Calculated properties

## V2SiS4 in Pnma
r2SCAN+rVV10 results
magnetization M: 0.00 μB/atom